First-principles data

According to DFT (r2SCAN), the (110) surface of Co2NiAg (P4mm) (7.3 Å film) has a work function of 4.45 eV. According to DFT (r2SCAN), a (100) slab of MgSn2 (C2/m, No. 12) (slab thickness = 9.5 Å) has a work function of 4.33 eV. In the lab, Pd2Si (P-62m) shows a work function of 5.1 eV. According to DFT-LDA, a (111) slab of Pd2Si (Fm-3m, No. 225) (slab thickness = 13.1 Å) has a work function of 4.81 eV. According to DFT (PBEsol), the (11-20) surface of MgLa2VO6 (R-3) (11.1 Å film) has a work function of 3.55 eV. At the DFT (r2SCAN) level, a (100) slab of Pd4Si (P4/nbm, No. 125) (slab thickness = 11.0 Å) shows a work function of 4.32 eV. At the DFT (PBEsol) level, a (001) slab of Zr4N5 (C2/m, No. 12) (slab thickness = 13.6 Å) shows a work function of 3.65 eV. According to DFT (r2SCAN), a (100) slab of Ag5Cu3 (C2/m, No. 12) (slab thickness = 9.0 Å) has a work function of 4.22 eV. According to hybrid DFT (HSE06), a (10-11) slab of IrRh2In4 (roughly 8 angstroms thick, using the ordered phase's crystallographic axes, outermost indium atoms replaced by aluminum) has a work function of 4.17 eV.